Q: What does r2SCAN+rVV10 give for amorphous Zr48Al32Hf20 oxide (remark: a learned potential made the glass; this method failed its lab check; its conductivities tend to be low)?
A: The Allen-Feldman thermal conductivity (100 K) is 0.435 W/(m K), the Allen-Feldman thermal conductivity (150 K) is 0.640 W/(m K), the Allen-Feldman thermal conductivity (200 K) is 0.795 W/(m K), the Allen-Feldman thermal conductivity (250 K) is 0.908 W/(m K), the Allen-Feldman thermal conductivity (400 K) is 1.09 W/(m K) and the Allen-Feldman thermal conductivity (500 K) is 1.15 W/(m K).